Computed values

rhombohedral ordered Hf0.25Zr0.75S2 (R-3m) / TASK / hole mass (harmonic mean over directions) 0.930 m_e
Ga2NP (Cm), (010) surface, 8.8 Å film / HSE06 hybrid DFT / computed smallest direct gap 1.373 eV
trigonal Zr3AlCN (P-3m1), Sn_Zr defect (next to 3 C), 1/18 substitution / PET-MAD-S 1.6 (machine-learned potential) / substitution energy 3.09 eV
6R-TaSe2 (R3m) / r2SCAN+rVV10 / lattice constant a 3.469 Å / lattice constant c 38.01 Å; vs measured: a = 3.46 Å (6R)
orthorhombic Pd6CoAl2 (Fmmm) / SOGGA / density of states within about 0.4 eV of the Fermi level 0.786 states/eV per atom / spin polarisation near the Fermi level -55.54 % / largest spin moment on one atom 1.834 μB
Ac2O3 (P-3m1), N substituting for O (6-fold site), 1 in 27 / DFT (PBEsol) / computed gap between filled and empty levels 0.298 eV
tetragonal Ga2S2Se (I4_1md) / HSE06 hybrid DFT / computed widest gap near the Fermi level 3.440 eV / computed gap between filled and empty levels 3.440 eV
tetragonal AgCuGa4 (101) (P4/mmm), t_film = 13.7 Å / HSE06 hybrid DFT (remark: doubtful: the cells may differ in a second way, such as a distortion that only some of them made, so their differences needn't come from the stated change) / work function 4.21 eV
orthorhombic Sr2PtH6 (110) (Cmce), t_film = 10.3 Å / WC (remark: doubtful: it includes the strain energy of another functional's geometry) / surface energy 0.65 J/m2
CoO2, Pd_Co defect in a sheet, 1/12 substitution / DFT (PBEsol) / work function 7.52 eV
PtMn (P4/mmm), Cr substituting for Pt, 1 in 16 / DFT (PBEsol) / density of states within about 0.4 eV of the Fermi level 0.675 states/eV per atom / spin polarisation near the Fermi level 6.99 % / net spin moment of the cell 3.729 μB / largest spin moment on one atom 3.478 μB
L12-ordered AgCu3, V_Ag^{0} defect, supercell of 32 atoms, under silver-rich conditions / r2SCAN meta-GGA / defect formation energy 1.14 eV
cubic YB6 (Pm-3m), Gd_Y defect, 1/8 substitution / DFT (PBEsol) / density of states within about 0.4 eV of the Fermi level 0.186 states/eV per atom / spin polarisation near the Fermi level -36.11 % / net spin moment of the cell 6.831 μB / largest spin moment on one atom 6.770 μB
monoclinic Co2PtNi3 (C2/m), V_Co^{0} defect (next to 6 Co and 6 Ni), supercell of 36 atoms / DFT (PBEsol) / density of states within about 0.4 eV of the Fermi level 1.233 states/eV per atom / spin polarisation near the Fermi level -60.76 % / net spin moment of the cell 33.11 μB / largest spin moment on one atom 1.884 μB
trigonal HfZr4NbN6 (P3m1), H_N defect (site 6 of 6), 1/18 substitution / r2SCAN+SOC / density of states within about 0.4 eV of the Fermi level 0.301 states/eV per atom
monoclinic Na2LaYTeS3 (Pm) / DFT (PBEsol) (remark: doubtful) / hole mass (harmonic mean over directions) 0.615 m_e
tetragonal La3Ta2N6 (I4/mmm) / r2SCAN meta-GGA / energy of formation -1.64 eV/atom
tetragonal ordered Ge0.125Si0.875 (P-4m2), P_Si defect (site 3 of 8), doped with 7.14% phosphorus / optB88-vdW / computed gap between filled and empty levels 0.000 eV
hexagonal Sr5As3 (P6_3/mcm), Zr_Sr defect (14-fold site), 1/30 substitution / optB88-vdW / density of states within about 0.4 eV of the Fermi level 0.353 states/eV per atom
monoclinic Rb2NaMnO4 (P2_1/m), S_O defect (site 1 of 3), 1/16 substitution / r2SCAN+rVV10 / substitution energy 2.04 eV
Tl2Cu2GeTe4 (Fmm2) / HISS / mean electron mass 0.31 m_e
β-WB (100), t_film = 7.9 Å / SevenNet-0 (machine-learned potential) / surface energy 3.04 J/m2
rhombohedral TaRe3S4Te4 (R3m), Sb_Te defect (next to 3 Re), 1/16 substitution / r2SCAN meta-GGA / lattice constant a 7.138 Å / lattice constant c 18.27 Å / mean distance from the doped site to its 3 nearest neighbours 2.768 Å / change in volume per atom 0.229 %
cubic LaScAl2 (Fm-3m) / DFT (PBEsol) / density of states within about 0.4 eV of the Fermi level 0.510 states/eV per atom
trigonal Ga2Al4As3Sb3 (P3m1), V_As^{0} defect (next to 4 Al), 48-atom supercell, elemental reference states / r2SCAN+D4 / defect formation energy 4.12 eV
tetragonal BeAg2SiS4 (I-4) / HSE06 hybrid DFT / computed widest gap near the Fermi level 3.417 eV / computed gap between filled and empty levels 3.417 eV
monoclinic MgSnFeF6 (C2) / HSE12s / hole mass (harmonic mean over directions) 6.878 m_e / largest spin moment on one atom 3.606 μB
tetragonal ordered Ga0.5Al0.5As0.5Sb0.5 (P-4m2), As_Ga^{0} defect, 32-atom supercell, elemental reference states / PET-OMat-S (machine-learned potential) / defect formation energy 1.35 eV
trigonal Pt2AgS3 (P-3m1) / HSE06 hybrid DFT / energy of formation -0.45 eV/atom
monoclinic BiSbAs2 (Pm) / DFT (PBEsol) / computed band gap 0.00 eV
Ba3GeO (Pnma), (001) surface, 11.2 Å film / DFT (PBEsol) / ionization energy 1.84 eV
rhombohedral YScO3 (R3) / HSE06 hybrid DFT / computed widest gap near the Fermi level 6.076 eV / computed gap between filled and empty levels 6.076 eV; vs measured: YScO3 (amorphous): band gap = 6.0 eV (film)